DFT results

Within B2GP-PLYP-D3(BJ)//ωB97X-D3(BJ), the gas-phase dissociation Zr(NEtMe)3 → Zr(NEtMe)2 + NEtMe (remark: not checked against measurements; a ground state's spin is unsure) is found to have a bond dissociation energy at 0 K of 3.96 eV.

Within CCSD(T)//ωB97X-D3(BJ), the gas-phase dissociation RhI2 → RhI + I (remark: not checked against measurements; a ground state's spin is unsure) is found to have a bond dissociation energy at 0 K of 1.98 eV.